DFT results

Task: estimate the r2SCAN+rVV10 result for CH₂F₂ on the Si(100)-(2×1):H surface, one H on every dimer atom (not dissociated, surface concentration 0.85E14 cm-2).
Answer: E_def(surface) 0.00 eV, adsorbate contribution to the deformation energy 0.00 eV, interaction energy of the deformed adsorbate and surface -0.22 eV, nonlocal dispersion contribution to the adsorption energy -0.14 eV, ZPE change on adsorption 0.02 eV and highest adsorbate harmonic frequency 3112 cm^-1

Q: What does r2SCAN+rVV10 give for amorphous SiO₂ bearing 4.1 OH per nm², with adsorbed HfCl₄ (not dissociated, surface concentration 0.69E14 cm-2) (remark: distant slab atoms move, so it may depend on the cell's size; one small patch, and a learned potential made the glass; the surface is metastable, as it has a lower form)?
A: The E_def(surface) is 0.52 eV, the adsorbate contribution to the deformation energy is 1.05 eV, the interaction energy of the deformed adsorbate and surface is -2.90 eV, the nonlocal dispersion contribution to the adsorption energy is -0.45 eV, the ZPE change on adsorption is 0.02 eV and the highest adsorbate harmonic frequency is 378 cm^-1.